## slab of Pca2_1 Hf0.5Zr0.5O2(111) in contact on both sides with the (111) surface of short-circuited platinum electrodes, 6 cation planes thick, ordered alloy, fcc Pt strained to fit the film, abrupt single-domain model, polarization counted from cubic fluorite, polarized from bottom to top, with one O vacancy just above cation plane 5 from the bottom (by its place in the cubic fluorite), on a site that is fourfold in the bulk, one per 45 Å², neutral cell, planes counted from the interface that the polarization points away from
r²SCAN+rVV10 results
remark: not checked against measurements; an electrode reconstructed
mean cation Bader charge in cation plane 1: 2.62 e
mean cation Bader charge in cation plane 2: 2.67 e
mean cation Bader charge in cation plane 3: 2.67 e
mean cation Bader charge in cation plane 4: 2.67 e
mean cation Bader charge in cation plane 5: 2.63 e
mean cation Bader charge in cation plane 6: 2.52 e

## zero-bias junction of FE ZrO2(001) (Pca2_1) with Ti-terminated TiN(111) on both sides, 8 cation planes thick, rock-salt TiN strained to fit the film, abrupt single-domain model, polarization counted from cubic fluorite, with 1/2 O removed and 1/2 N added for each outermost cation at its top interface, polarized toward the top interface, planes counted from the interface that the polarization points away from
r²SCAN+rVV10 results
remark: not checked against measurements
mean cation Bader charge in cation plane 1: 2.20 e
mean cation Bader charge in cation plane 2: 2.67 e
mean cation Bader charge in cation plane 3: 2.68 e
mean cation Bader charge in cation plane 4: 2.68 e
mean cation Bader charge in cation plane 5: 2.68 e
mean cation Bader charge in cation plane 6: 2.67 e